DFT results

* Ga$_{0.9}$Al$_{0.1}$O$_{1.5}$/GaN gate stack: r2SCAN with hybrid band edges (remark: a learned potential made the glass) valence band offset of GaN with respect to Ga$_{0.9}$Al$_{0.1}$O$_{1.5}$ 1.072 eV
* P4/mmm TiAlN2(001) [rock salt (100)] on R-3m Sb2Te3(0001): r2SCAN+rVV10 closest atomic contact across the interface 2.93 Å, interface dipole potential step ΔV -2.38 eV
* R-3m Sb$_2$Te$_3$(0001)/Ibam SiS$_2$(100) junction: r2SCAN+rVV10 ideal work of separation 0.14 J m⁻², closest atomic contact across the interface 3.76 Å, interface dipole potential step ΔV 0.06 eV
* InPrO$_3$/GaN gate stack: r²SCAN (remark: a learned potential made the glass) insulator mass density ρ 6.467 g/cm3, insulator ε$_∞$ 4.159
* F-43m AlAs(110) on F-43m SiGe(110), fit 2: r2SCAN+rVV10 work of separation W$_{sep}$ 1.67 J m⁻², minimum atom–atom separation across the interface 2.41 Å, interfacial dipole shift -0.36 eV
* Pd(001) on ReB2(10−10) (rhenium diboride structure): r2SCAN+rVV10 (remark: this method failed its lab check) ideal work of separation 4.71 J m⁻², work of adhesion (capped at twice the metal surface energy) 4.20 J m⁻², Young contact angle θ$_Y$ 0 deg
* Ni$_3$Si/Si(100) Schottky junction, with Cl segregated at the interface: r²SCAN specific interfacial energy 0.82 J m⁻²
* Pnnm PtO$_2$(010)/R-3 CaPdF$_6$(12-32) heterojunction: r2SCAN+rVV10 with HSE06 band edges valence band offset of PtO$_2$ with respect to CaPdF$_6$ 2.12 eV, conduction band offset of PtO$_2$ with respect to CaPdF$_6$ -0.20 eV